First-principles data

We ran evGW@r2SCAN on AlAsCdSe (R3m, no. 160) and found that its theoretical band gap is 2.4 eV.
When N2SeTh2 (P-3m1, no. 164) (uniaxial strain ∥ [1-100]: +2%, transverse dimensions constant) is calculated with HISS+SOC, the theoretical band gap is 2.8 eV.
When unstrained MgSe (zinc blende, F-43m) is measured, the band gap is 4.05 eV (300 K). We ran r²SCAN on zinc blende MgSe (F-43m, no. 216) (+1.6% (001) biaxial strain) and found that its theoretical band gap is 3.2 eV.
Experiment gives unstrained Mg2O4Si (forsterite, Pnma) a band gap of 8.8 eV. When ringwoodite (Mg2O4Si) (+3% (110) biaxial strain) is calculated with HSE06, the theoretical band gap is 6.3 eV.
When PSiTa (P4/nmm, no. 129) is calculated with r2SCAN+SOC, the theoretical band gap is 0.0 eV.
When AlBNP (Pmc2_1, no. 26) (+3% equibiaxial strain in (100), other strain components zero) is calculated with evGW0@r2SCAN, the theoretical band gap is 1.8 eV.
When TiCu (Pmma) is calculated with HSE06 (remark: doubtful: it relaxed to a cell whose proportions differ from the given one's by over 8%), the theoretical band gap is 0.0 eV.
We ran DD-RSH-CAM on Al2InP3 (I-4m2, no. 119) and found that its theoretical band gap is 2.3 eV.